DFT results

| Formula | Space group | System | Theory | Remark | Result |
|---|---|---|---|---|---|
| V2RhC | P63/mmc, #194 | neutral Vac_{V}, 32-atom cell | r²SCAN | - | average outward displacement of the defect's nearest neighbors 0.002 Å; largest host-atom relaxation distance 0.086 Å |
| BaMgAuZn(11-20) | R3m, #160 | 4.7 Å film | mBEEF | - | work function 2.69 eV |
| VW | Pm-3m, #221 | - | HSE06 | - | DOS near EF (about ±0.4 eV) 0.751 states/eV per atom |
| Sr2Zn6In | P-3m1, #164 | - | r²SCAN | - | a-axis length 5.987 Å; lattice constant c 6.116 Å; ρ_calc 5.968 g/cm^3; average nearest-neighbour interatomic distance 2.767 Å; average nearest-neighbor distance around Sr (CN = 18) 3.477 Å |
| Co2PtCu5 | Cmmm, #65 | - | HSEsol | - | DOS near EF (about ±0.4 eV) 0.249 states/eV per atom; spin polarization near the Fermi level -17.17 %; largest atomic spin magnetic moment 2.336 μ_B |
| dibarium nitride (Ba2N) | R-3m, #166 | (11-20)-oriented surface, 3.9 Å film | PBEsol | - | DOS near EF (about ±0.2 eV) 0.471 states/eV per atom |
| Ruddlesden-Popper Sr3Fe2O6 | - | Cd_{Fe}, 1 in 8 | HSE06 | not the ground state | net μ_spin per cell 34 μ_B; largest atomic spin magnetic moment 3.985 μ_B |
| PtSbAs | P21/c, #14 | - | r²SCAN+SOC | - | calculated band gap Eg 0.00 eV |
| Co3Zn(10-10) | R-3m, #166 | 6.5 Å film | HSE06 | - | DOS near EF (about ±0.2 eV) 0.197 states/eV per atom; spin polarization near the Fermi level 25.60 %; largest atomic spin magnetic moment 2.244 μ_B |
| Au6Ag5Cu(001) | Immm, #71 | 18.2 Å film | PET-OMAD-S (machine-learned potential) | - | γ_surf 1.19 J/m² |
| PtIn4(101) | P4/nbm, #125 | 4.3 Å film | r²SCAN | doubtful | DOS near EF (about ±0.2 eV) 0.460 states/eV per atom |
| TeSO4(010) | Ima2, #46 | 12.3 Å film | HSE06 | - | γ_surf 0.39 J/m² |